DFT results

With r²SCAN+rVV10, we obtain for melt-quenched amorphous Si49Se51 (remark: a learned potential made the glass; its conductivities tend to be high) a Cahill-Pohl minimum thermal conductivity at room temperature of 0.42 W m⁻¹ K⁻¹, a high-temperature amorphous limit of thermal conductivity (Cahill–Pohl) of 0.44 W m⁻¹ K⁻¹, a longitudinal sound speed c_L of 3.32 km/s and a shear sound velocity of 1.94 km/s.
With r²SCAN+rVV10, we obtain for melt-quenched amorphous 17.6In2O3–34.1ZnO–31.8SnO2–16.5GeO2 (mol%) (remark: a learned potential made the glass) a Cahill-Pohl minimum thermal conductivity at room temperature of 0.91 W m⁻¹ K⁻¹, a high-temperature amorphous limit of thermal conductivity (Cahill–Pohl) of 1.0 W m⁻¹ K⁻¹, a longitudinal sound speed c_L of 4.96 km/s and a shear sound velocity of 2.50 km/s.
With r²SCAN+rVV10, we obtain for amorphous Zr50Ta28Nb22 oxide (remark: a learned potential made the glass) a Cahill-Pohl minimum thermal conductivity at room temperature of 0.89 W m⁻¹ K⁻¹, a high-temperature amorphous limit of thermal conductivity (Cahill–Pohl) of 0.98 W m⁻¹ K⁻¹, a longitudinal sound speed c_L of 4.81 km/s and a shear sound velocity of 2.49 km/s.
Calculations on melt-quenched amorphous 56ZnO–29.7MgO–10.3Al2O3–4Ga2O3 (mol%) with r²SCAN+rVV10 (remark: a learned potential made the glass) yield a Cahill-Pohl minimum thermal conductivity at room temperature of 1.1 W m⁻¹ K⁻¹, a high-temperature amorphous limit of thermal conductivity (Cahill–Pohl) of 1.3 W m⁻¹ K⁻¹, a longitudinal sound speed c_L of 5.94 km/s and a shear sound velocity of 3.05 km/s.
Calculations on melt-quenched amorphous Sb21Ge16Se40S23 with r²SCAN+rVV10 (remark: a learned potential made the glass; its conductivities tend to be high) yield a Cahill-Pohl minimum thermal conductivity at room temperature of 0.28 W m⁻¹ K⁻¹, a high-temperature amorphous limit of thermal conductivity (Cahill–Pohl) of 0.28 W m⁻¹ K⁻¹, a longitudinal sound speed c_L of 2.33 km/s and a shear sound velocity of 1.26 km/s.
Calculations on melt-quenched amorphous 51.5SiO2–15.6Y2O3–28.7ZrO2–4.2B2O3 (mol%) with r²SCAN+rVV10 (remark: a learned potential made the glass) yield a Cahill-Pohl minimum thermal conductivity at room temperature of 1.0 W m⁻¹ K⁻¹, a high-temperature amorphous limit of thermal conductivity (Cahill–Pohl) of 1.2 W m⁻¹ K⁻¹, a longitudinal sound speed c_L of 5.62 km/s and a shear sound velocity of 3.03 km/s.
With r²SCAN+rVV10, we obtain for melt-quenched amorphous C38Si38H24 (mass density 1.773 g cm⁻³) (remark: a learned potential made the glass) a Cahill-Pohl minimum thermal conductivity at room temperature of 1.3 W m⁻¹ K⁻¹, a high-temperature amorphous limit of thermal conductivity (Cahill–Pohl) of 1.6 W m⁻¹ K⁻¹, a longitudinal sound speed c_L of 7.58 km/s and a shear sound velocity of 4.73 km/s.
Calculations on melt-quenched amorphous Zr0.53Ba0.47O0.931N0.399 with r²SCAN+rVV10 (remark: a learned potential made the glass) yield a Cahill-Pohl minimum thermal conductivity at room temperature of 0.67 W m⁻¹ K⁻¹, a high-temperature amorphous limit of thermal conductivity (Cahill–Pohl) of 0.72 W m⁻¹ K⁻¹, a longitudinal sound speed c_L of 4.36 km/s and a shear sound velocity of 2.22 km/s.
With r²SCAN+rVV10, we obtain for melt-quenched amorphous Ge44In11Se26Te19 (remark: a learned potential made the glass; its conductivities tend to be high) a Cahill-Pohl minimum thermal conductivity at room temperature of 0.37 W m⁻¹ K⁻¹, a high-temperature amorphous limit of thermal conductivity (Cahill–Pohl) of 0.38 W m⁻¹ K⁻¹, a longitudinal sound speed c_L of 2.96 km/s and a shear sound velocity of 1.62 km/s.
Calculations on amorphous Hf57Al24Mg19 oxide with r²SCAN+rVV10 (remark: a learned potential made the glass) yield a Cahill-Pohl minimum thermal conductivity at room temperature of 1.0 W m⁻¹ K⁻¹, a high-temperature amorphous limit of thermal conductivity (Cahill–Pohl) of 1.2 W m⁻¹ K⁻¹, a longitudinal sound speed c_L of 5.44 km/s and a shear sound velocity of 2.89 km/s.
Calculations on amorphous Ge44Sb24Se32 with r²SCAN+rVV10 (remark: a learned potential made the glass; its conductivities tend to be high) yield a Cahill-Pohl minimum thermal conductivity at room temperature of 0.38 W m⁻¹ K⁻¹, a high-temperature amorphous limit of thermal conductivity (Cahill–Pohl) of 0.39 W m⁻¹ K⁻¹, a longitudinal sound speed c_L of 3.02 km/s and a shear sound velocity of 1.67 km/s.
Calculations on amorphous Ge31Se53Te16 with r²SCAN+rVV10 (remark: a learned potential made the glass; its conductivities tend to be high) yield a Cahill-Pohl minimum thermal conductivity at room temperature of 0.27 W m⁻¹ K⁻¹, a high-temperature amorphous limit of thermal conductivity (Cahill–Pohl) of 0.27 W m⁻¹ K⁻¹, a longitudinal sound speed c_L of 2.33 km/s and a shear sound velocity of 1.27 km/s.
Calculations on melt-quenched amorphous 41.7La2O3–33.3HfO2–13.3Y2O3–11.7Ta2O5 (mol%) with r²SCAN+rVV10 (remark: a learned potential made the glass) yield a Cahill-Pohl minimum thermal conductivity at room temperature of 0.77 W m⁻¹ K⁻¹, a high-temperature amorphous limit of thermal conductivity (Cahill–Pohl) of 0.84 W m⁻¹ K⁻¹, a longitudinal sound speed c_L of 4.56 km/s and a shear sound velocity of 2.30 km/s.
Calculations on amorphous In48Ga32Sn20 oxide with r²SCAN+rVV10 (remark: a learned potential made the glass) yield a Cahill-Pohl minimum thermal conductivity at room temperature of 0.96 W m⁻¹ K⁻¹, a high-temperature amorphous limit of thermal conductivity (Cahill–Pohl) of 1.1 W m⁻¹ K⁻¹, a longitudinal sound speed c_L of 5.21 km/s and a shear sound velocity of 2.65 km/s.
Calculations on melt-quenched amorphous Si67N23H10 (mass density 2.348 g cm⁻³) with r²SCAN+rVV10 (remark: a learned potential made the glass) yield a Cahill-Pohl minimum thermal conductivity at room temperature of 1.2 W m⁻¹ K⁻¹, a high-temperature amorphous limit of thermal conductivity (Cahill–Pohl) of 1.5 W m⁻¹ K⁻¹, a longitudinal sound speed c_L of 7.83 km/s and a shear sound velocity of 4.62 km/s.
Calculations on melt-quenched amorphous Ge21In15Te64 with r²SCAN+rVV10 (remark: a learned potential made the glass; its conductivities tend to be high) yield a Cahill-Pohl minimum thermal conductivity at room temperature of 0.27 W m⁻¹ K⁻¹, a high-temperature amorphous limit of thermal conductivity (Cahill–Pohl) of 0.27 W m⁻¹ K⁻¹, a longitudinal sound speed c_L of 2.45 km/s and a shear sound velocity of 1.34 km/s.